crystal; system; functional; remark; result
bare Mo(110) surface; "MoO2Cl2 adsorbed on a full inhibitor layer of methanesulfonic acid (bound by MeSO3H → CH3SO3* + ½ H2; 5.9 per nm²), less one molecule per cell,, 1.54 nm² cell, gas at 10 Pa"; transition-state theory on optB88-vdW//r2SCAN+rVV10; "not checked against measurements; the reference layer relaxed to a lower form; with estimated vibrations"; log10 of the equilibrium fractional coverage by the intact molecule, ignoring reactions (400 °C) -5.0
bare Ru(0001) surface; "tricarbonyl(2,3-dimethylbutadiene)ruthenium adsorbed on a full inhibitor layer of acetic acid (bound by AcOH → C2H3O2* + ½ H2; 7.6 per nm²), 1.57 nm² cell, gas at 10 Pa"; transition-state theory on optB88-vdW//r2SCAN+rVV10; "not checked against measurements; with estimated vibrations"; log10 of the equilibrium fractional coverage by the intact molecule, ignoring reactions (250 °C) -9.9